Calculated properties

DFT-r2SCAN predicts that the (11$\bar{2}$0) face of CdZnO$_{2}$ [No. 156] (10.1 Å film) has an IP of 5.8 eV.